Computed values

At the HSE06-D3(BJ)//r2SCAN+rVV10 with a ωB97M-V cluster correction level, the etch step (*Si)SiCl3 + H2O(g) → *SiH + SiCl3(OH)(g) (H2O breaking the last Si-Si back bond) on H-covered Si(111) with one adatom bound to each topmost Si (1.15 nm² cell) (remark: not checked against measurements) shows an adsorption energy before reaction (negative if bound) of -0.18 eV, a reaction energy (from the separated reactants to the separated products) of -0.55 eV, a reaction energy (from the separated reactants to the adsorbed products, before desorption) of -0.92 eV and a desorption energy of the gaseous product of 0.36 eV.
According to r2SCAN+rVV10, the etch step (*O)3Si(CH3) + H2O(g) → (*O)2Si(CH3)(OH) + *OH (H2O breaking the Si-O back bond) on amorphous SiO2 with 4.1 Si-CH3 per nm² (at the Si that starts bonded to O at 1.62, O at 1.64, O at 1.67 and C at 1.85 Å, whose 1.62 Å bond breaks, 1.45 nm² cell) (remark: not checked against measurements; one patch of a glass that a learned potential made; one site of one small amorphous model) has an adsorption energy before reaction (negative if bound) of -0.37 eV and a reaction energy (from the separated reactants to the product, at the best site found) of -1.65 eV.